At the r2SCAN + SOC level, BiLaO₂Cl₂ (space group P4mm, no. 99) shows a valence spin splitting of 11 meV, a valence spin splitting coefficient α of 0.21 eV Å, a conduction spin splitting of 140 meV and a conduction spin splitting coefficient α of 1.2 eV Å.

At the r2SCAN + SOC level, Ag₂GeTe₂Se (space group Cmc2₁, no. 36) shows a valence spin splitting of 13 meV, a conduction spin splitting of 67 meV and a conduction spin splitting coefficient α of 1.8 eV Å.

According to r2SCAN + SOC, In₂ZnAg₂S₅ (space group Cm, no. 8) has a valence spin splitting of 1 meV, a valence spin splitting coefficient α of 0.13 eV Å, a conduction spin splitting of 0.00 meV and a conduction spin splitting coefficient α of 0.09 eV Å.

According to r2SCAN + SOC, Mg4V2O9 (space group P-3c1) has a valence spin splitting of 0.00 meV, a valence spin splitting coefficient α of 0.00 eV Å, a conduction spin splitting of 0.00 meV and a conduction spin splitting coefficient α of 0.00 eV Å.

According to r2SCAN + SOC, CaO₂ (calcium peroxide) (space group I4/mmm, no. 139) has a valence spin splitting of 0.00 meV, a valence spin splitting coefficient α of 0.00 eV Å, a conduction spin splitting of 0.00 meV and a conduction spin splitting coefficient α of 0.00 eV Å.

At the r2SCAN + SOC level, ReK₃TeO₈ (space group R3m, no. 160) shows a valence spin splitting of 0.00 meV and a conduction spin splitting of 35 meV.

According to r2SCAN + SOC, C₁₇H₁₂N₂O₄ (space group P1̄, no. 2) has a valence spin splitting of 0.00 meV, a valence spin splitting coefficient α of 0.00 eV Å, a conduction spin splitting of 0.00 meV and a conduction spin splitting coefficient α of 0.00 eV Å.

According to r2SCAN + SOC, PdHgNa₂F₆ (space group P1, no. 1) has a valence spin splitting of 4 meV and a conduction spin splitting of 0.00 meV.